Computed values

[RPBE] platinum(111) surface: RPBE ΔE_ads(*H) = -0.33 eV, RPBE ΔE_ads(*S) = -1.51 eV, hydrogen adsorption energy minus sulfur adsorption energy calculated with the RPBE functional = 1.18 eV
[HSE06 with spin-orbit coupling where it matters, over all directions] InAlO3 (Pnma): average electron effective mass = 0.35 m_e
[a hydrogen-like model (on r2SCAN's band mass)] spinel magnesium indium oxide (Fd-3m), interstitial H atom (H_{i}) (remark: a hydrogen-like estimate): donor CTL below the CB minimum = 0.05 eV, depth ΔE of the deepest defect level from the closer of Ec and Ev = 0.05 eV
[HSE06] CaO6SrTi2 (Pmc21): theoretical minimum direct band gap = 3.93 eV, theoretical band gap with SOC = 3.88 eV
[HSE06] CsSr6N12 (I4/mmm): theoretical band gap = 0.00 eV
[r2SCAN] monoclinic double perovskite NbO6ScSr2: E_f = -3.42 eV atom⁻¹
[r2SCAN] AlCd2O6Sb (P21/c): E_f = -1.91 eV atom⁻¹
[HSE06+D3] Bi2O(SeO3)(SeO4) (C2/c): theoretical minimum direct band gap = 4.22 eV, theoretical band gap with SOC = 3.52 eV, ρ_calc = 6.77 g/cm³, formation energy with respect to competing phases = 36 meV/atom
[HSEsol] Cu3Mg8O12Sb (P-31m): theoretical band gap = 2.80 eV
[r2SCANh] BiO40ReTa7V7 (P1): E_f = -2.65 eV atom⁻¹
[r2SCAN] Se3SnSr2 (P-3m1): E_f = -1.69 eV atom⁻¹
[HSE06] F2InMnO4 (Cmme): theoretical minimum direct band gap = 3.36 eV, theoretical band gap with SOC = 3.31 eV